First-principles data

According to HSE, a (100)-oriented surface of CdHgS2 (P-4m2, tetragonal) (18.6 Å thick film) has an IP of 6.27 eV.

At the HSE06+D3(BJ) level, a 2D sheet of HfPtSe3Te (C2/m, monoclinic) (1L) (remark: doubtful) shows an IP of 5.09 eV.

According to DFT-LDA, a 2D sheet of TlAsS2 (P-1, triclinic) (2-layer slab) has an IP of 5.06 eV.

According to LDA+U, a 2D sheet of vanadium(V) oxide (P21/c, monoclinic) (2-layer slab) has an IP of 8.90 eV.

According to r2SCAN+rVV10, a (110)-oriented surface of zinc metatitanate (Cmc21, orthorhombic) (11.8 Å thick film) has an IP of 7.34 eV.

According to HSE06@PBE, a 2D sheet of antimony sulfide has an IP of 5.69 eV.

At the r2SCAN+rVV10 level, the (110) surface of Cd2SeTe (Pmc21) (11.5 Å film) shows an IP of 5.73 eV.

According to HSEsol, a sheet of GaSe has an IP of 6.06 eV.

According to GGA-PBEsol, a (100)-oriented surface of CaYSe2F (P4/nmm, tetragonal) (7.9 Å thick film) has an IP of 4.89 eV.

At the MVS level, a (001)-oriented surface of Ca2MoN3 (P-1, triclinic) (11.8 Å thick film) shows an IP of 4.20 eV.

At the r2SCAN+rVV10 level, a 2D sheet of 2H-cadmium iodide (P-3m1, trigonal) (4-layer slab) shows an IP of 6.60 eV.

At the GGA-PBEsol level, a (110)-oriented surface of Sn2Zr3Se8 (C2/m, monoclinic) (6.7 Å thick film) shows an IP of 5.11 eV.